Simulation summary

When F on O's site next to a vacancy of Ga in beta-Ga2O3 (C2/m) (on the Ga site with 4 O neighbours at a mean 1.84 Å and the O site with 3 Ga neighbours at a mean 1.91 Å, net spin 2 μB at charge 0 and 1 μB at charge -1) is calculated with HSE06 (remark: the carrier changes its orbital on the way; the host also self-traps holes; from an extrapolated curve; such barriers missed their lab check, and real ones can be far lower), the classical capture barrier from the configuration-coordinate curves (hole capture at charge -1) is 0.00 eV.
When SiH2Cl2 on Si-terminated NbSi2(10-12) with 3.9 preadsorbed N(CH3)2 per nm² (slab cell with a surface area of 1.53 nm²) is calculated with rev-vdW-DF2 (remark: this method missed its lab check on clean surfaces; an adsorbed state may be short-lived; it may split as it lands; it binds differently on the clean surface), the change in adsorption energy from the clean surface (positive if weaker) is 0.58 eV.
When polar Pca2₁ ZrO2 with anion-site C at 3.12% and charge-compensating O vacancies at 3.12% of the O sites (no applied stress, Zr32C2O60 supercell, polarity inversion in 32 f.u. via the lowest-energy unconstrained route found) is calculated with r²SCAN+rVV10 (remark: not checked against measurements; its saddle is one of uniform reversal), the switching barrier is 44.5 meV per formula unit.
We ran r²SCAN on cubic cobalt aluminide (CoAl) (No. 221) (tensile loading in the [211] direction, uniaxial stress state) (remark: run without spin, though a magnetic state lies lower at the highest stress) and found that its distance between the Co-Co neighbours that the load stretches most (at 0% tensile strain) is 2.820 Å, its distance between the Co-Co neighbours that the load stretches most (at 1% tensile strain) is 2.841 Å, its distance between the Co-Co neighbours that the load stretches most (at 2.5% tensile strain) is 2.874 Å, its distance between the Co-Co neighbours that the load stretches most (at 5% tensile strain) is 2.934 Å, its distance between the Co-Co neighbours that the load stretches most (at 7.5% tensile strain) is 2.998 Å and its distance between the Co-Co neighbours that the load stretches most (at 10% tensile strain) is 3.063 Å.
We ran LC-ωPBE + transition-state theory with a kT/h prefactor on a dangling bond of As3≡Ga• type near the In0.5Ga0.5As(110)/Al2O3 interface (1.2 Å into the In0.5Ga0.5As from interface 1, the upper (110) face of In0.5Ga0.5As against Al2O3, total charge 0, reaction: Ga• + NH3 → Ga-NH2 + H) (remark: one path at one site in one model; the dangling bond's spin starts on another atom; the released atom ends up bonded, not free; not checked against measurements) and found that its log10 of the zero-point-corrected forward rate per second (at 125 °C) is -1.0, its log10 of the zero-point-corrected forward rate per second (at 400 °C) is 4.9, its log10 of the zero-point-corrected reverse rate per second (at 125 °C) is -10.1 and its log10 of the zero-point-corrected reverse rate per second (at 400 °C) is -0.5.
When Sc on Hf's site in HfZrO4 (Pc) (net spin 2 μB at charge +1 and 1 μB at charge 0) is calculated with DD-r²SCAN + one-dimensional multiphonon theory with HSE06 coupling (remark: the same atoms are lower as another defect; the host also self-traps holes; from an extrapolated curve; such values missed their lab check badly, and real capture can be far faster), the direct multiphonon capture cross-section at 300 K (hole capture at charge 0) is 1.6e-14 cm².
We ran r²SCAN molecular dynamics on one impact of a neutral 50 eV Ar atom on α-quartz SiO2(0001) with 9.7 geminal silanols per nm² plus 2.8 HF per nm² (incident along the normal, on a line that passes 1.49 Å from H 2.4 Å above the top and 1.65 Å from O 1.6 Å above the top, slab at 0 K, at the moment of the greatest force on the projectile) (remark: the total energy wasn't well conserved; one trajectory, not a mean) and found that its kinetic energy of the projectile is 18.57 eV.
We ran PBEsol on interstitial H in ZrSiO4 (I41/amd) (in the lowest form on its migration path) (remark: not checked against measurements) and found that its lowest principal value of the elastic dipole (positive if it expands the crystal) (charge -1, Fermi level at the valence band top) is -1.9 eV, its middle principal value of the elastic dipole (positive if it expands the crystal) (charge -1, Fermi level at the valence band top) is 4.1 eV and its highest principal value of the elastic dipole (positive if it expands the crystal) (charge -1, Fermi level at the valence band top) is 12.5 eV.
When the reaction Al(N(CH3)2)2(acac)* → Al(N(CH3)2)2* + acac* on Al-terminated NiAl(100) (acac: acetylacetonate) is calculated with rev-vdW-DF2 (remark: DFT didn't follow the whole path), the Al-O distance in the transition state (breaking bond) is 2.80 Å, the magnitude of the transition state's imaginary frequency (rigid slab) is 65 cm-1, the net Bader charge on the adsorbate in the transition state is -3.09 e and the zero-point correction to the forward barrier is -0.03 eV.
We ran binary-encounter-Bethe (BEB) theory on G0W0 levels//ωB97X-D3(BJ) on gaseous Ni(allyl) (name: (allyl)nickel) (remark: not checked against measurements) and found that its total electron-impact ionization cross section at 50 eV is 12.5 Å², its total electron-impact ionization cross section at 70 eV is 13.3 Å², its total electron-impact ionization cross section at 100 eV is 13.3 Å², its total electron-impact ionization cross section at 200 eV is 11.2 Å², its total electron-impact ionization cross section at 500 eV is 7.18 Å² and its total electron-impact ionization cross section at 1000 eV is 4.54 Å².
We ran optB88-vdW//rev-vdW-DF2 on the elementary step Si3H8* → SiH3SiHSiH3* + H* on the Si termination of NiSi2(111) at 15.6 nm⁻² Ni precoverage (slab cell with a surface area of 1.15 nm²) (remark: the same calculation in rev-vdW-DF2 missed its lab check on clean surfaces' barriers; the barrier may be far too high, as the path may not begin at the reactant's lowest pose; the top lies below the separated reactants or products) and found that its energy of the transition state relative to the gas-phase reactant is -2.45 eV.
When interstitial Pt in luzonite Ga3AlAs4 (P-43m) (an ordered alloy) is calculated with r²SCAN with HSE06 band edges (remark: a lower state may be missing), the zero phonon line (electron capture at charge +1) is 1.43 eV, the relaxation energy (electron capture at charge +1) is 0.18 eV, the mean phonon energy (electron capture at charge +1) is 22 meV, the lower bound on the Huang Rhys factor (electron capture at charge +1) is 8.3, the classical barrier to nonradiative capture (electron capture at charge +1) is 2.10 eV and the emission width at 300 K (electron capture at charge +1) is 0.24 eV.
We ran HSE06 on r²SCAN geometries on heavily arsenic-doped ZnSe (F-43m, 1.4×10²¹ dopant atoms/cm³ on 6.25% of the selenium sites) (periodically repeated neutral dopants, lattice constants fixed at the undoped r2SCAN values, no SOC) (remark: not checked against measurements) and found that its shift of the valence band edge on doping (aligned at the host's cores) is 0.315 eV, its spectral weight kept by the valence band edge is 81 %, its share of the valence band edge on As is 16 %, its shift of the conduction band edge on doping (aligned at the host's cores) is 0.128 eV, its spectral weight kept by the conduction band edge is 99 % and its share of the conduction band edge on As is 3.1 %.
We ran PBEsol on wurtzite-type AlN with lithium substituted on 2.08% and silicon on 4.17% of the cation sites (0 GPa, one Al45Si2LiN48 quasirandom supercell, lowest of the unconstrained ferroelectric switching paths found, 48 formula units) (remark: not checked against measurements) and found that its switching barrier is 85.5 meV per formula unit.
When the reaction CH2CCHC* → CH2C* + CHC* on Ir(111) precovered with 3.9 O per nm² (1.03 nm² cell) is calculated with harmonic transition-state theory on rev-vdW-DF2 (remark: this method missed its lab check on clean surfaces' barriers), the log10 of the forward rate constant in s⁻¹ (200 °C) is -0.9, the log10 of the forward rate constant in s⁻¹ (300 °C) is 1.7, the log10 of the forward rate constant in s⁻¹ (400 °C) is 3.5 and the log10 of the backward rate constant in s⁻¹ (300 °C, per site at unit coverages) is 4.9.
When a pair made of substitutional Si on the Hf site and substitutional Ta on the Hf site in monoclinic hafnium dioxide (charge 0, spin 1/2, about C1 symmetry, nucleus: Hf with 7 O at 2.04 to 2.24 Å, 3.46 Å from the atom with the most spin) is calculated with HSE06, the net spin on the atom (in its Voronoi cell) is 0.010 electrons, the net p spin on the atom (in its PAW sphere) is 0.001 electrons and the net d spin on the atom (in its PAW sphere) is 0.010 electrons.
When a W atom (in Cl4W; bonded to 4 Cl, and to 3 Ru of the surface) of reacted WCl6 (split into Cl4W (on Ru) and 2 × Cl (on Ru)) on Ru(0001) (clean surface) (adsorbed at a surface density of 0.99 × 10¹⁴ per cm²) is calculated with RPBE ΔSCF on r²SCAN+rVV10 geometries (remark: its lab check passed, but had no case like this; its calibration, in a metal, may not carry over; other products may be lower; less sure for a transition metal in a compound), the core-level W 4f7/2 binding energy (from the Fermi level, calibrated to one measured line) is 32.16 eV.
When an In atom (bonded to 5 O; 3.40 Å from the defect) at an O vacancy holding one H (charge +1; as H on metal; the missing O was bonded to 3 In and 1 Zn; nearest metals In at 2.1 Å, In at 2.2 Å, In at 2.5 Å, Zn at 2.7 Å and In at 3.6 Å) in amorphous In-Zn oxide (In:Zn = 2:1) is calculated with LAK on r²SCAN geometries (remark: such values missed their lab check, which had only other elements; a learned potential made the glass; includes a lasting rearrangement of the glass), the quadrupole coupling C_Q of ¹¹⁵In is 197 MHz.
We ran DD-PBE0 on HSE06 geometries on substitutional Pd on the Al site in wurtzite aluminum nitride (No. 186) (charge 0, spin 3/2, about C3v symmetry, nucleus: N with 3 Al at 1.86 to 1.88 Å and 1 Pd at 2.08 Å, 2.08 Å from the atom with the most spin, mean of 4 alike) and found that its isotropic ¹⁴N hyperfine coupling a is 8.12 MHz, its axial ¹⁴N hyperfine coupling b (A∥ = a + 2b) is 4.07 MHz, its quadrupole coupling eQVzz/h of ¹⁴N is 2.31 MHz and its net spin on the atom (in its Voronoi cell) is 0.321 electrons.
We ran r²SCAN on an O atom (bonded to 3 Ga; 2.73 Å from the defect) at an O vacancy holding one H (charge -1; as H on metal; the missing O was bonded to 3 Ga; nearest metals Ga at 1.4 Å, Ga at 1.9 Å, Ga at 2.0 Å, Ga at 3.2 Å and Ga at 3.5 Å) in amorphous oxide of In and Ga in the atomic ratio 1:5 (remark: such values missed their lab check; a learned potential made the glass; metals trap two of the electrons, and in HSE06 such forms are almost never as stable as charge +1) and found that its quadrupole coupling C_Q of ¹⁷O is 5.26 MHz and its field-gradient asymmetry η is 0.25.
When the ligand transfer F* + CH3COCl → Cl* + CH3COF, which hands Cl to a top Zr atom (originally bonded to 6 F) on β-ZrF4(100) surface (1.54 nm² slab cell) is calculated with HSE06-D3(BJ)//r²SCAN+rVV10 (remark: not checked against measurements), the adsorption energy before reaction (negative if bound) is -1.18 eV, the reaction energy (from the separated reactants to the separated products) is 0.02 eV, the reaction energy (from the separated reactants to the adsorbed products, before desorption) is -0.27 eV and the desorption energy of the gaseous product is 0.28 eV.
We ran PBEsol on HSE06 geometries on the mean line of the regular Hf atoms inside the amorphous HfO2 in a stack of Si(001)-supported HfO2/SiO2 containing La dopants (remark: one small model of the interface; the frozen core made Hf's shifts 21% too large in test molecules) and found that its standard deviation over atoms of the initial-state Hf 4f shift is 0.26 eV.
We ran ωB97M-V/C-PCM//B3LYP-D4 on the aqueous cleavage of the Sn-O bond of Sn(OH)3-OIn(OH)2(H2O) (a cluster model of an oxide of In, Ga, Zn or Sn, such as IGZO or ITO) by HCl (3 further explicit waters, etchant at 1 mol/L, its parts already together, a path on which the metal first binds the new group) (remark: this method missed its lab check; the metal has fewer neighbors than in many solids, so may react far more easily than its film; the metal may hold too few waters; ωB97M-V's barriers on metals are below measured ones; forms with a further bridge, which can be much lower, were left out) and found that its Gibbs energy barrier at 25 °C (largest rise from the reactants or any minimum reached first) is 41.4 kJ/mol and its log10 of the Eyring rate per bond in s⁻¹ (25 °C, 1 mol/L of preassociated etchant) is 5.5.
When a single adatom of W on Al(111) with one quarter of its top-layer sites taken by Sn is calculated with r²SCAN+rVV10 (remark: this method missed its lab check on metal adatoms; the added element's arrangement is assumed; one such structure, met by chance), the adsorption energy from the free atom, once it has entered or rearranged the surface is -7.804 eV.
When a Na interstitial in cubic ordered ZnSe0.25S0.75 (No. 215) (ordered alloy, under the most favorable growth conditions for the defect, Δμ_Na = -1.11 eV relative to the elemental phase) is calculated with r²SCAN with HSE06 band edges (remark: a lower state may be missing; not checked against measurements), the formation energy with Fermi level at valence band top (charge +1) is -0.34 eV, the formation energy with Fermi level at valence band top (charge -1) is 5.75 eV and the formation energy with Fermi level in mid gap is 1.18 eV.
When a vacancy on the Ga site near the interface of Al2SiO5 and GaN (0001) (Ga-polar (0001) GaN/Al2SiO5 interface 1, 3.5 Å deep in GaN, 4 N neighbours, E_F = E_VBM(GaN), referenced to α-Ga) is calculated with HSE06 (remark: one site in one model; a hybrid's energy for a metal is a doubtful reference; not checked against measurements), the formation energy (charge 0) is 7.85 eV, the formation energy (charge -1) is 9.38 eV, the formation energy (charge -2) is 11.25 eV and the formation energy (charge -3) is 13.66 eV.
We ran PBEsol on Nb (Im-3m) (in shear on (110) along [001], other stresses relaxed) (remark: not checked against measurements; in r2SCAN an instability sets in before the peak) and found that its engineering shear strain at the peak stress is 38.5 %.
When a pair made of S at a substitutional site and Se at a substitutional site in c-silicon (total spin moment of 0 μB in the +2 charge state and 1 μB in the +1 charge state) is calculated with r²SCAN (remark: this method missed its lab check), the transition level above valence band (+2/+1) is 0.43 eV and the transition level below conduction band (+2/+1) is 0.34 eV.
When anatase TiO2 (I41/amd) with Hf on 3.12% of the Ti sites (9.1×10²⁰ cm⁻³) (periodic array of neutral dopants, at the undoped r2SCAN lattice, no spin-orbit coupling) is calculated with TASK on r²SCAN geometries (remark: not checked against measurements), the shift of the valence band edge on doping (aligned at the host's cores) is -0.010 eV, the spectral weight kept by the valence band edge is 99 %, the share of the valence band edge on Hf is 0.2 %, the shift of the conduction band edge on doping (aligned at the host's cores) is 0.028 eV, the spectral weight kept by the conduction band edge is 97 % and the share of the conduction band edge on Hf is 0.4 %.
We ran r²SCAN on V_O + F near the interface of a-Al2O3 on a-SiO2 (a-Al2O3 side of interface 1, d = 5.2 Å) (remark: one site in one model; shallow levels aren't counted; includes a wider rearrangement of the stack) and found that its stable charge with the Fermi level at the VBM of amorphous Al2O3 is 1 e and its stable charge with the Fermi level at the CBM of amorphous Al2O3 is -1 e.
We ran r²SCAN+rVV10 on the reaction C2H2(g) → C2H2* (addition to dangling bonds; one C atom bonds to the bare site) at a bare Si atom on 2×1-reconstructed 3C-SiC(001) surface, otherwise fully H-terminated (adjacent Si-H group, surface supercell of 1.52 nm²) (remark: this method missed its lab check on barriers) and found that its activation barrier (from the adsorbed state) is 0.11 eV, its transition-state energy (relative to the separated reactants) is -0.07 eV, its reverse barrier is 1.07 eV and its overall barrier (largest rise from any state to a later one) is 0.11 eV.
We ran PBEsol on rescaled r²SCAN geometries on an excess oxygen atom in a-Cu50Ta50 (mean of the supercells, without zero-point correction) (remark: not checked against measurements; the glass itself settled at a site, which makes this unsure; a most stable site has a host atom moved to another place, and a lower one may have been missed; for H in metallic glasses such barriers are mostly above the measured ones; a learned potential made the glass) and found that its activation energy of diffusion is 1.85 eV.